Simulation summary

formula  symmetry  functional  result
La₃ZrN₄  C2/m, No. 12  DFT-r2SCAN  density 7.08 g/cm³; energy above competing phases 28 meV/atom; cohesive energy 6.20 eV/atom; states at Fermi level 0.21 per eV per atom
m-Nb₁₂O₂₉  -  DFT-r2SCAN  density 4.55 g/cm³; energy above competing phases -7 meV/atom; cohesive energy 6.77 eV/atom; states at Fermi level 0.16 per eV per atom
Sr3BiO5  Cc  DFT-r2SCAN  density 5.85 g/cm³; energy above competing phases 55 meV/atom; cohesive energy 4.82 eV/atom
AgMnSbO₄F₂  P-1, No. 2  r2SCAN+U+rVV10  density 5.23 g/cm³; energy above competing phases 70 meV/atom
TaW2  Fd-3m  DFT-r2SCAN  density 17.59 g/cm³; energy above competing phases 185 meV/atom; cohesive energy 7.90 eV/atom; states at Fermi level 0.74 per eV per atom
Ca₃La₂N₄  C2/m, No. 12  DFT-r2SCAN  density 4.38 g/cm³; energy above competing phases 16 meV/atom; cohesive energy 4.89 eV/atom
Ca₃Mo₉P₄  P6₃/mmc, No. 194  DFT-r2SCAN  density 6.20 g/cm³; cohesive energy 4.87 eV/atom; states at Fermi level 0.428 per eV per atom
Ca₄Ga₅As  Amm2, No. 38  DFT-r2SCAN  density 4.06 g/cm³; energy above competing phases 112 meV/atom; cohesive energy 3.22 eV/atom; states at Fermi level 0.35 per eV per atom
BaSn2O5  C2/m  DFT-r2SCAN  density 6.67 g/cm³; energy above competing phases 100 meV/atom; cohesive energy 4.99 eV/atom
Ta₅C₃  Pbca, No. 61  DFT-r2SCAN  density 14.85 g/cm³; energy above competing phases 35 meV/atom; cohesive energy 8.50 eV/atom; states at Fermi level 0.32 per eV per atom
W₃CrPt₈  Pmmm, No. 47  DFT-r2SCAN  density 19.87 g/cm³; energy above competing phases 14 meV/atom; cohesive energy 6.42 eV/atom; states at Fermi level 0.59 per eV per atom
Na₂BaSiO₄  I-42m, No. 121  DFT-r2SCAN  density 4.07 g/cm³; energy above competing phases 32 meV/atom; cohesive energy 5.20 eV/atom